## Cl⁻ binding to [Ag(H$_2$O)$_4$]⁺ in water (giving [AgCl(H$_2$O)$_3$] + H$_2$O)
r2SCAN-D4/SMD//B3LYP-D4 with 12 explicit outer waters results
remark: the same calculation in ωB97M-V/SMD missed its lab check; the method's mean absolute error on like measurements is 1.9 log units
log10 of the binding constant at 25 °C: 1.9

## binding of C$_4$H$_5$NO$_4$²⁻ to [Ru(H$_2$O)$_6$]³⁺ in water to give [Ru(C$_4$H$_5$NO$_4$)(H$_2$O)$_3$]⁺ and 3 H$_2$O, ligand, in any protonation state: iminodiacetate
PBE0-D3(BJ)/SMD//B3LYP-D4 with no outer waters results
remark: the same calculation in ωB97M-V/SMD missed its lab check; the method's mean absolute error on like measurements is 8.8 log units
log10 of the binding constant at 25 °C: 45.2